Relaxed structures from a DFT study of these cases:
- H2 adsorbed on amorphous HfO2 with 6.7 OH per nm², carrying the product of Ru(dmbd)(CO)3 → Ru(dmbd)(CO)2* + CO
- the reaction Ru(dmbd)(CO)2* + H2 → Ru(dmbd)(CO)2(H2) (which leaves the surface) on amorphous HfO2 with 6.7 OH per nm², carrying the product of Ru(dmbd)(CO)3 → Ru(dmbd)(CO)2* + CO
- the reaction Ru(dmbd)(CO)2* + H2 → Ru(dmbd)(CO)(H2)* + CO on amorphous HfO2 with 6.7 OH per nm², carrying the product of Ru(dmbd)(CO)3 → Ru(dmbd)(CO)2* + CO
- the reaction Ru(dmbd)(CO)2* + H2 → RuH(CO)2(dmbd·H)* on amorphous HfO2 with 6.7 OH per nm², carrying the product of Ru(dmbd)(CO)3 → Ru(dmbd)(CO)2* + CO

They can include metastable forms and reference structures, such as a clean host or a free molecule. Learned potentials proposed many of the starting structures, and made any amorphous part.

A slab (C7H26Hf28O64Ru), relaxed in r2SCAN+rVV10 with the first 49 atoms held:
126
Lattice="11.0452 0 0 -0.3012 10.8186 0 0 0 30" pbc="T T F"
H 3.936 6.808 6
O 4.146 7.474 6.655
H 0.503 1.544 7.021
H 2.618 3.776 7.006
O 1.034 0.885 7.479
O 1.971 3.436 7.627
H 6.892 8.544 7.691
O 1.544 9.102 7.87
O 9.528 8.735 8.066
Hf 3.057 7.979 8.209
H 4.377 10.627 8.22
O 2.018 6.307 8.3
O 4.565 9.685 8.312
O 6.901 8.256 8.61
Hf -0.088 9.996 8.558
O 10.165 4.413 8.75
Hf 2.333 1.742 8.914
O 4.261 1.958 8.916
Hf 1.026 4.792 8.981
H 6.879 6.044 8.958
O 9.872 0.572 9.287
O 6.962 5.309 9.578
O 7.57 2.533 9.751
Hf 8.725 8.243 9.782
O 1.72 0.124 9.932
Hf 5.617 9.168 10.042
O 1.548 3.061 10.13
Hf 8.717 4.309 10.109
O 3.958 7.954 10.117
Hf 5.618 2.347 10.356
O 9.403 6.454 10.39
O 10.53 9.066 10.431
O 5.564 0.263 10.567
Hf 8.797 1.012 10.78
O 7.66 9.826 10.836
O 0.983 5.385 10.872
O 5.046 4.194 10.951
O 6.887 7.56 10.973
O 9.74 2.813 11.216
Hf 6.206 5.764 11.69
O 1.466 8.172 11.661
Hf 0.732 10.249 11.7
Hf -0.152 6.857 11.828
Hf 0.517 3.438 11.92
O 7.726 4.499 11.956
O 4.279 2.08 12.061
O 6.846 1.814 12.203
Hf 3.387 7.977 12.179
O 5.192 9.052 12.168
O 9.965 0.165 12.251
O 0.988 1.483 12.338
O 4.178 6.114 12.336
O 2.798 10.173 12.541
Hf 5.164 0.298 12.638
O 10.298 5.042 12.598
Hf 7.381 8.716 12.748
Hf 4.028 3.992 12.774
O 9.403 8.095 12.786
O 2.084 3.899 13.163
O 6.738 6.893 13.463
O 6.684 10.46 13.522
Hf 7.482 3.12 13.614
O 5.777 4.238 13.615
O 0.457 9.902 13.719
O 0.383 6.875 13.921
Hf 10.784 1.066 13.98
O -0.079 3.158 14.219
O 3.013 8.119 14.246
O 8.852 1.716 14.256
O 4.405 0.175 14.519
Hf 10.22 5.149 14.585
Hf 10.157 8.59 14.737
O 8.273 4.708 14.782
O 7.952 8.763 14.844
Hf 2.241 10.093 14.751
H 5.807 4.855 14.922
O 3.207 5.231 15.03
O 1.554 1.234 15.072
O 6.567 1.852 15.133
Hf 7.935 0.133 15.196
O 3.883 2.857 15.217
Hf 1.852 3.33 15.153
Hf 7.417 6.693 15.354
Hf 1.915 6.814 15.375
O 9.655 10.514 15.356
O 9.454 6.838 15.628
O 0.749 5.049 15.819
O 5.888 5.315 15.836
O 0.983 8.628 15.862
Hf 4.894 1.364 16.066
H 5.923 9.464 16.621
O 6.031 10.444 16.554
O 3.065 10.73 16.714
Hf 4.184 4.736 16.8
O 6.534 7.693 16.877
O 2.389 3.576 17.23
O 2.935 6.496 17.183
H 2.702 0.052 17.396
H 5.956 7.161 17.45
O 5.067 2.905 17.543
O 8.838 2.803 17.617
H 1.699 4.106 17.647
H 8.412 9.649 17.576
C 8.383 1.742 17.731
H 8.953 10.216 17.949
H 3.117 6.969 17.998
H 5.782 2.877 18.184
Ru 7.69 0.09 18.25
O 4.945 5.648 18.457
H 4.348 9.302 18.544
H 5.007 0.848 18.993
H 5.653 5.234 18.956
C 5.986 0.665 19.43
H 5.26 8.045 19.403
C 4.886 9.065 19.466
H 7.31 7.675 19.617
C 5.949 10.088 19.724
C 7.262 9.776 20.135
C 8.471 0.086 20.228
H 6.25 1.42 20.168
H 8.825 8.322 20.252
C 7.74 8.368 20.339
H 4.154 9.104 20.281
H 9.214 10.66 20.395
H 8.157 0.973 20.772
H 7.475 8.025 21.344

A slab (C7H26Hf28O64Ru), relaxed in r2SCAN+rVV10 with the first 49 atoms held:
126
Lattice="11.0452 0 0 -0.3012 10.8186 0 0 0 30" pbc="T T F"
H 3.936 6.808 6
O 4.146 7.474 6.655
H 0.503 1.544 7.021
H 2.618 3.776 7.006
O 1.034 0.885 7.479
O 1.971 3.436 7.627
H 6.892 8.544 7.691
O 1.544 9.102 7.87
O 9.528 8.735 8.066
Hf 3.057 7.979 8.209
H 4.377 10.627 8.22
O 2.018 6.307 8.3
O 4.565 9.685 8.312
O 6.901 8.256 8.61
Hf -0.088 9.996 8.558
O 10.165 4.413 8.75
Hf 2.333 1.742 8.914
O 4.261 1.958 8.916
Hf 1.026 4.792 8.981
H 6.879 6.044 8.958
O 9.872 0.572 9.287
O 6.962 5.309 9.578
O 7.57 2.533 9.751
Hf 8.725 8.243 9.782
O 1.72 0.124 9.932
Hf 5.617 9.168 10.042
O 1.548 3.061 10.13
Hf 8.717 4.309 10.109
O 3.958 7.954 10.117
Hf 5.618 2.347 10.356
O 9.403 6.454 10.39
O 10.53 9.066 10.431
O 5.564 0.263 10.567
Hf 8.797 1.012 10.78
O 7.66 9.826 10.836
O 0.983 5.385 10.872
O 5.046 4.194 10.951
O 6.887 7.56 10.973
O 9.74 2.813 11.216
Hf 6.206 5.764 11.69
O 1.466 8.172 11.661
Hf 0.732 10.249 11.7
Hf -0.152 6.857 11.828
Hf 0.517 3.438 11.92
O 7.726 4.499 11.956
O 4.279 2.08 12.061
O 6.846 1.814 12.203
Hf 3.387 7.977 12.179
O 5.192 9.052 12.168
O 9.968 0.166 12.249
O 0.991 1.485 12.339
O 4.18 6.114 12.339
O 2.797 10.174 12.541
Hf 5.165 0.297 12.636
O 10.297 5.044 12.6
Hf 7.38 8.716 12.748
Hf 4.031 3.986 12.783
O 9.403 8.097 12.787
O 2.083 3.917 13.161
O 6.741 6.895 13.465
O 6.685 10.461 13.523
Hf 7.486 3.125 13.61
O 5.784 4.249 13.613
O 0.457 9.903 13.719
O 0.383 6.876 13.922
Hf 10.784 1.067 13.979
O -0.078 3.159 14.214
O 3.01 8.121 14.247
O 8.853 1.718 14.254
O 4.413 0.159 14.518
Hf 10.222 5.15 14.587
Hf 10.156 8.593 14.736
O 8.276 4.71 14.785
O 7.952 8.766 14.846
Hf 2.241 10.092 14.751
H 5.812 4.857 14.922
O 3.212 5.244 15.039
O 1.553 1.237 15.072
O 6.567 1.86 15.128
Hf 1.852 3.33 15.143
Hf 7.934 0.139 15.196
O 3.883 2.858 15.157
Hf 7.42 6.697 15.356
Hf 1.912 6.818 15.376
O 9.654 10.517 15.352
O 9.457 6.84 15.629
O 0.752 5.045 15.82
O 5.892 5.316 15.838
O 0.983 8.632 15.863
Hf 4.882 1.38 16.043
H 5.904 9.496 16.63
O 6.031 10.472 16.567
O 3.062 10.749 16.713
Hf 4.186 4.76 16.803
O 6.544 7.692 16.886
O 2.414 3.561 17.217
O 2.926 6.505 17.19
H 2.693 0.09 17.385
O 5.074 2.919 17.525
H 5.969 7.161 17.462
O 8.948 2.758 17.591
H 1.719 4.072 17.649
H 8.396 9.604 17.559
C 8.458 1.712 17.714
H 8.962 10.156 17.911
H 3.102 6.983 18.003
H 5.846 2.903 18.099
Ru 7.724 0.083 18.245
O 4.944 5.674 18.46
H 4.345 9.39 18.585
H 5.082 0.922 19.028
H 5.638 5.249 18.969
H 5.25 8.101 19.403
C 6.059 0.707 19.454
C 4.898 9.127 19.492
H 7.291 7.675 19.605
C 5.988 10.124 19.742
C 7.298 9.775 20.132
C 8.542 0.058 20.208
H 6.361 1.453 20.185
H 8.822 8.278 20.245
C 7.738 8.354 20.33
H 4.185 9.166 20.323
H 9.279 10.6 20.355
H 8.264 0.954 20.755
H 7.462 8.013 21.333

A slab (C8H26Hf28O65Ru), relaxed in r2SCAN+rVV10 with the first 49 atoms held:
128
Lattice="11.0452 0 0 -0.3012 10.8186 0 0 0 30" pbc="T T F"
H 3.936 6.808 6
O 4.146 7.474 6.655
H 0.503 1.544 7.021
H 2.618 3.776 7.006
O 1.034 0.885 7.479
O 1.971 3.436 7.627
H 6.892 8.544 7.691
O 1.544 9.102 7.87
O 9.528 8.735 8.066
Hf 3.057 7.979 8.209
H 4.377 10.627 8.22
O 2.018 6.307 8.3
O 4.565 9.685 8.312
O 6.901 8.256 8.61
Hf -0.088 9.996 8.558
O 10.165 4.413 8.75
Hf 2.333 1.742 8.914
O 4.261 1.958 8.916
Hf 1.026 4.792 8.981
H 6.879 6.044 8.958
O 9.872 0.572 9.287
O 6.962 5.309 9.578
O 7.57 2.533 9.751
Hf 8.725 8.243 9.782
O 1.72 0.124 9.932
Hf 5.617 9.168 10.042
O 1.548 3.061 10.13
Hf 8.717 4.309 10.109
O 3.958 7.954 10.117
Hf 5.618 2.347 10.356
O 9.403 6.454 10.39
O 10.53 9.066 10.431
O 5.564 0.263 10.567
Hf 8.797 1.012 10.78
O 7.66 9.826 10.836
O 0.983 5.385 10.872
O 5.046 4.194 10.951
O 6.887 7.56 10.973
O 9.74 2.813 11.216
Hf 6.206 5.764 11.69
O 1.466 8.172 11.661
Hf 0.732 10.249 11.7
Hf -0.152 6.857 11.828
Hf 0.517 3.438 11.92
O 7.726 4.499 11.956
O 4.279 2.08 12.061
O 6.846 1.814 12.203
Hf 3.387 7.977 12.179
O 5.192 9.052 12.168
O 9.967 0.168 12.246
O 0.993 1.485 12.336
O 4.18 6.114 12.338
O 2.795 10.175 12.542
Hf 5.168 0.296 12.634
O 10.294 5.045 12.596
Hf 7.39 8.713 12.749
Hf 4.032 3.985 12.785
O 9.406 8.101 12.797
O 2.082 3.925 13.16
O 6.745 6.894 13.465
O 6.694 10.462 13.518
Hf 7.486 3.126 13.61
O 5.785 4.25 13.615
O 0.452 9.903 13.721
O 0.383 6.877 13.923
Hf 10.78 1.069 13.972
O -0.079 3.157 14.204
O 3.016 8.117 14.244
O 8.848 1.719 14.258
O 4.425 0.141 14.519
Hf 10.218 5.149 14.582
Hf 2.241 10.085 14.746
O 8.275 4.697 14.79
Hf 10.159 8.594 14.762
H 5.814 4.851 14.93
O 7.949 8.768 14.854
O 3.217 5.247 15.042
O 1.548 1.237 15.069
O 6.568 1.854 15.135
O 3.88 2.852 15.131
Hf 1.848 3.327 15.137
Hf 7.926 0.135 15.192
O 9.648 10.53 15.346
Hf 7.415 6.698 15.358
Hf 1.911 6.816 15.37
O 9.449 6.827 15.609
O 0.751 5.04 15.813
O 5.894 5.31 15.846
O 1.001 8.636 15.854
Hf 4.868 1.383 16.032
H 5.913 9.494 16.64
O 6.036 10.473 16.584
O 3.051 10.765 16.708
Hf 4.18 4.771 16.809
O 6.516 7.704 16.869
O 2.415 3.558 17.208
O 2.913 6.503 17.194
H 2.663 0.13 17.356
H 5.942 7.173 17.445
O 5.059 2.924 17.514
H 0.542 0.587 17.604
H 1.714 4.066 17.635
O 9.032 2.695 17.703
C 8.468 1.691 17.817
O 9.616 8.919 17.796
C 8.765 9.693 17.86
H 3.068 6.989 18.006
H 5.798 2.89 18.128
Ru 7.673 0.06 18.309
H 0.681 0.812 18.302
O 4.942 5.687 18.463
H 4.199 9.504 18.547
H 5.661 5.276 18.947
H 4.98 0.996 19.074
H 5.079 8.165 19.313
C 4.735 9.189 19.446
C 5.944 0.743 19.507
H 7.028 7.643 19.724
C 5.836 10.157 19.76
H 6.28 1.468 20.242
C 7.121 9.754 20.195
C 8.397 0.006 20.312
H 4.014 9.197 20.271
H 8.575 8.194 20.373
C 7.495 8.322 20.437
H 9.119 10.514 20.494
H 8.128 0.913 20.844
H 7.185 8.025 21.444

A slab (C8H26Hf28O65Ru), relaxed in r2SCAN+rVV10 with the first 49 atoms held:
128
Lattice="11.0452 0 0 -0.3012 10.8186 0 0 0 30" pbc="T T F"
H 3.936 6.808 6
O 4.146 7.474 6.655
H 0.503 1.544 7.021
H 2.618 3.776 7.006
O 1.034 0.885 7.479
O 1.971 3.436 7.627
H 6.892 8.544 7.691
O 1.544 9.102 7.87
O 9.528 8.735 8.066
Hf 3.057 7.979 8.209
H 4.377 10.627 8.22
O 2.018 6.307 8.3
O 4.565 9.685 8.312
O 6.901 8.256 8.61
Hf -0.088 9.996 8.558
O 10.165 4.413 8.75
Hf 2.333 1.742 8.914
O 4.261 1.958 8.916
Hf 1.026 4.792 8.981
H 6.879 6.044 8.958
O 9.872 0.572 9.287
O 6.962 5.309 9.578
O 7.57 2.533 9.751
Hf 8.725 8.243 9.782
O 1.72 0.124 9.932
Hf 5.617 9.168 10.042
O 1.548 3.061 10.13
Hf 8.717 4.309 10.109
O 3.958 7.954 10.117
Hf 5.618 2.347 10.356
O 9.403 6.454 10.39
O 10.53 9.066 10.431
O 5.564 0.263 10.567
Hf 8.797 1.012 10.78
O 7.66 9.826 10.836
O 0.983 5.385 10.872
O 5.046 4.194 10.951
O 6.887 7.56 10.973
O 9.74 2.813 11.216
Hf 6.206 5.764 11.69
O 1.466 8.172 11.661
Hf 0.732 10.249 11.7
Hf -0.152 6.857 11.828
Hf 0.517 3.438 11.92
O 7.726 4.499 11.956
O 4.279 2.08 12.061
O 6.846 1.814 12.203
Hf 3.387 7.977 12.179
O 5.192 9.052 12.168
O 9.967 0.167 12.246
O 0.992 1.484 12.336
O 4.181 6.114 12.338
O 2.798 10.176 12.542
Hf 5.162 0.296 12.635
O 10.295 5.043 12.596
Hf 7.388 8.712 12.747
Hf 4.03 3.989 12.78
O 9.406 8.099 12.795
O 2.084 3.912 13.162
O 6.743 6.891 13.464
O 6.692 10.462 13.515
Hf 7.485 3.124 13.611
O 5.78 4.241 13.617
O 0.453 9.903 13.721
O 0.383 6.876 13.922
Hf 10.781 1.068 13.975
O -0.079 3.157 14.21
O 3.019 8.118 14.243
O 8.849 1.718 14.255
O 4.419 0.156 14.522
Hf 10.219 5.149 14.581
Hf 2.24 10.089 14.749
O 8.274 4.698 14.788
Hf 10.159 8.592 14.76
H 5.812 4.85 14.93
O 7.948 8.764 14.851
O 3.215 5.239 15.035
O 1.551 1.236 15.07
O 6.572 1.85 15.143
Hf 1.85 3.327 15.144
Hf 7.926 0.131 15.187
O 3.883 2.854 15.177
O 9.646 10.526 15.343
Hf 7.414 6.696 15.355
Hf 1.915 6.815 15.369
O 9.448 6.828 15.613
O 0.75 5.044 15.813
O 5.892 5.311 15.843
O 1.001 8.634 15.853
Hf 4.881 1.375 16.052
H 5.932 9.466 16.627
O 6.041 10.449 16.571
O 3.056 10.749 16.713
Hf 4.18 4.756 16.806
O 6.513 7.703 16.866
O 2.395 3.573 17.22
O 2.917 6.498 17.188
H 2.678 0.09 17.377
H 5.934 7.171 17.437
O 5.054 2.917 17.531
H 1.699 4.101 17.63
O 8.992 2.694 17.705
C 8.43 1.689 17.822
O 9.645 8.968 17.836
C 8.773 9.72 17.885
H 3.08 6.981 18.001
H 5.727 2.878 18.215
Ru 7.646 0.054 18.31
O 4.946 5.674 18.456
H 4.22 9.396 18.482
H 5.683 5.267 18.919
H 4.909 0.911 19.021
H 5.086 8.092 19.324
C 4.726 9.116 19.41
C 5.874 0.69 19.47
H 7.507 3.961 19.625
H 7.063 7.632 19.72
C 5.799 10.11 19.735
H 6.175 1.428 20.207
H 7.041 4.031 20.203
H 3.973 9.142 20.205
C 7.085 9.745 20.195
C 8.329 0.022 20.328
H 8.575 8.224 20.413
C 7.491 8.323 20.447
H 9.056 10.558 20.533
H 8.026 0.924 20.851
H 7.161 8.015 21.444

A slab (C8H24Hf28O65Ru), relaxed in r2SCAN+rVV10 with the first 49 atoms held:
126
Lattice="11.0452 0 0 -0.3012 10.8186 0 0 0 30" pbc="T T F"
H 3.936 6.808 6
O 4.146 7.474 6.655
H 0.503 1.544 7.021
H 2.618 3.776 7.006
O 1.034 0.885 7.479
O 1.971 3.436 7.627
H 6.892 8.544 7.691
O 1.544 9.102 7.87
O 9.528 8.735 8.066
Hf 3.057 7.979 8.209
H 4.377 10.627 8.22
O 2.018 6.307 8.3
O 4.565 9.685 8.312
O 6.901 8.256 8.61
Hf -0.088 9.996 8.558
O 10.165 4.413 8.75
Hf 2.333 1.742 8.914
O 4.261 1.958 8.916
Hf 1.026 4.792 8.981
H 6.879 6.044 8.958
O 9.872 0.572 9.287
O 6.962 5.309 9.578
O 7.57 2.533 9.751
Hf 8.725 8.243 9.782
O 1.72 0.124 9.932
Hf 5.617 9.168 10.042
O 1.548 3.061 10.13
Hf 8.717 4.309 10.109
O 3.958 7.954 10.117
Hf 5.618 2.347 10.356
O 9.403 6.454 10.39
O 10.53 9.066 10.431
O 5.564 0.263 10.567
Hf 8.797 1.012 10.78
O 7.66 9.826 10.836
O 0.983 5.385 10.872
O 5.046 4.194 10.951
O 6.887 7.56 10.973
O 9.74 2.813 11.216
Hf 6.206 5.764 11.69
O 1.466 8.172 11.661
Hf 0.732 10.249 11.7
Hf -0.152 6.857 11.828
Hf 0.517 3.438 11.92
O 7.726 4.499 11.956
O 4.279 2.08 12.061
O 6.846 1.814 12.203
Hf 3.387 7.977 12.179
O 5.192 9.052 12.168
O 9.966 0.166 12.247
O 0.99 1.482 12.335
O 4.18 6.113 12.336
O 2.798 10.175 12.542
Hf 5.163 0.296 12.636
O 10.296 5.043 12.595
Hf 7.388 8.712 12.748
Hf 4.029 3.992 12.776
O 9.406 8.098 12.795
O 2.084 3.904 13.161
O 6.742 6.891 13.464
O 6.691 10.461 13.518
Hf 7.483 3.122 13.613
O 5.777 4.237 13.617
O 0.453 9.901 13.72
O 0.384 6.875 13.921
Hf 10.781 1.068 13.975
O -0.079 3.156 14.21
O 3.02 8.116 14.242
O 8.848 1.717 14.256
O 4.416 0.16 14.522
Hf 10.218 5.148 14.581
Hf 2.239 10.089 14.748
O 8.273 4.698 14.787
Hf 10.16 8.591 14.761
H 5.809 4.849 14.928
O 7.948 8.763 14.852
O 3.213 5.232 15.03
O 1.552 1.234 15.069
O 6.571 1.848 15.145
Hf 1.85 3.327 15.147
Hf 7.927 0.13 15.191
O 3.883 2.854 15.201
O 9.646 10.524 15.342
Hf 7.413 6.693 15.355
Hf 1.917 6.812 15.368
O 9.448 6.826 15.611
O 0.749 5.044 15.812
O 5.89 5.309 15.842
O 1.002 8.631 15.851
Hf 4.884 1.366 16.059
H 5.933 9.461 16.631
O 6.041 10.445 16.573
O 3.055 10.741 16.713
Hf 4.18 4.742 16.803
O 6.512 7.699 16.867
O 2.389 3.574 17.225
O 2.927 6.493 17.183
H 2.68 0.075 17.38
H 5.934 7.165 17.437
O 5.057 2.907 17.539
H 1.696 4.103 17.638
O 8.962 2.717 17.727
C 8.417 1.702 17.832
O 9.652 8.973 17.829
C 8.78 9.724 17.882
H 3.091 6.971 17.998
H 5.74 2.863 18.212
Ru 7.65 0.054 18.312
O 4.943 5.657 18.46
H 4.221 9.401 18.498
H 5.664 5.25 18.945
H 4.917 0.911 19.043
H 5.099 8.092 19.318
C 4.737 9.114 19.418
C 5.885 0.688 19.485
H 7.077 7.629 19.708
C 5.811 10.107 19.742
H 6.187 1.422 20.227
H 3.991 9.129 20.221
C 7.099 9.738 20.194
C 8.345 0.015 20.327
H 8.589 8.216 20.404
C 7.505 8.315 20.439
H 9.072 10.55 20.526
H 8.044 0.913 20.856
H 7.174 8.002 21.434
